DFT results

OH-terminated amorphous SiO2 (4.1 OH nm⁻²), reaction O-H* + Zr(NMe2)4 → O-Zr(NMe2)3* + HNMe2 (Zr(NMe2)4 = tetrakis(dimethylamido)zirconium) at a full inhibitor layer of (dimethylamino)trimethylsilane (bound by SiMe3(NMe2) + H* → SiC3H9* + C2H7N; 2.8 per nm²), cell footprint 1.45 nm²
functional: r²SCAN+rVV10
remark: one patch of a glass that a learned potential made; the slab has a lower form
Bader charge of the reacting O atom at the transition state: -1.55 e
Bader charge of the reacting H atom at the transition state: 0.61 e
Bader charge of the reacting Zr atom at the transition state: 2.36 e
Bader charge of the reacting N atom at the transition state: -1.25 e

OH-terminated amorphous Al2O3 (7.2 OH nm⁻²), reaction C4H11Si* + H* → C4H10 + H2Si* at a full inhibitor layer of butylsilane (bound by SiH3(nBu) + H* → SiC4H11* + H2; 2.7 per nm²), cell footprint 1.11 nm²
functional: r²SCAN+rVV10
remark: one patch of a glass that a learned potential made; the slab has a lower form
Bader charge of the reacting O atom at the transition state: -1.62 e
Bader charge of the reacting H atom at the transition state: 0.28 e
Bader charge of the reacting Si atom at the transition state: 2.96 e
Bader charge of the reacting C atom at the transition state: -0.58 e